First-principles data

Q: What does r2SCAN give for Sr2TiHfO6 in I4/m?
A: The cell volume per atom is 12.8 A^3/atom.